DFT-PBEsol predicts that C₄Nb₃Zr (space group P-3m1) has an electron-phonon-coupling-weighted log-average phonon energy of 33.1 meV, a London penetration depth λL in the clean limit of 78 nm, a clean-limit coherence length of 14 nm, a superconducting gap variation over the Fermi surface of 20 % and an electron–phonon coupling constant times mean square phonon energy of 1753 meV².

DFT-PBEsol predicts that CuS₂ (copper disulfide) (space group Pnnm) has an electron-phonon-coupling-weighted log-average phonon energy of 18.2 meV, a London penetration depth λL in the clean limit of 46 nm, a clean-limit coherence length of 1573 nm and an electron–phonon coupling constant times mean square phonon energy of 218 meV².

DFT-PBEsol predicts that H₃LaRh (space group Pm-3m) has an electron-phonon-coupling-weighted log-average phonon energy of 19.8 meV, a London penetration depth λL in the clean limit of 42 nm, a clean-limit coherence length of 292 nm, a superconducting gap variation over the Fermi surface of 21 % and an electron–phonon coupling constant times mean square phonon energy of 1748 meV².

DFT-PBEsol predicts that AlBGa (space group P-3m1) has an electron-phonon-coupling-weighted log-average phonon energy of 13.5 meV, a London penetration depth λL in the clean limit of 28 nm, a clean-limit coherence length of 268 nm, a superconducting gap variation over the Fermi surface of 59 % and an electron–phonon coupling constant times mean square phonon energy of 523 meV².

DFT-PBEsol gives Hg₂Sr (space group Imma) an electron-phonon-coupling-weighted log-average phonon energy of 5.4 meV, a London penetration depth λL in the clean limit of 65 nm, a clean-limit coherence length of 842 nm and an electron–phonon coupling constant times mean square phonon energy of 27 meV².

DFT-PBEsol predicts that La2AcIn (space group P4/mmm) has an electron-phonon-coupling-weighted log-average phonon energy of 7.0 meV, a London penetration depth λL in the clean limit of 73 nm, a clean-limit coherence length of 21 nm, a superconducting gap variation over the Fermi surface of 23 % and an electron–phonon coupling constant times mean square phonon energy of 88 meV².

DFT-PBEsol gives BaGa₂Rh₃ (space group P6/mmm) an electron-phonon-coupling-weighted log-average phonon energy of 11.1 meV, a London penetration depth λL in the clean limit of 46 nm, a clean-limit coherence length of 1765 nm, a superconducting gap variation over the Fermi surface of 168 % and an electron–phonon coupling constant times mean square phonon energy of 79 meV².

DFT-PBEsol gives InSc₂Tc (space group P4/mmm) an electron-phonon-coupling-weighted log-average phonon energy of 12.7 meV, a London penetration depth λL in the clean limit of 53 nm, a clean-limit coherence length of 96 nm, a superconducting gap variation over the Fermi surface of 65 % and an electron–phonon coupling constant times mean square phonon energy of 199 meV².